Simulation summary

O6 Ru1 Sr2 Ti1 (P4/mmm, No. 123); PBE; formation energy from the elements: -2.47 eV atom⁻¹
tetragonal SrRuO₃ (I4/mcm, No. 140), ε_biax = -1.6% in the (001) plane; PBE; calculated band gap: 0.00 eV [experimental value: unstrained SrRuO3 (Pnma): band gap = 0 eV (a metal, no gap)]
Hg1 Pb1 Se1 Te1 (P6₃mc, No. 186), ε_biax = +1.6% in the (0001) plane; PBE+D3(BJ); lattice parameter a: 4.466 angstrom; c: 16.58 angstrom; volumetric mass density: 7.126 g cm⁻³; average nearest-neighbour interatomic distance: 2.825 angstrom; shortest center-to-vertex distance in the Se coordination polyhedron: 2.623 angstrom; distance from Se to its farthest first-shell neighbor: 2.623 angstrom
O2 Zr1 (P4₂/nmc, No. 137); vdW-DF-cx (remark: doubtful); orientationally averaged effective hole mass (harmonic average): 1.579 m_0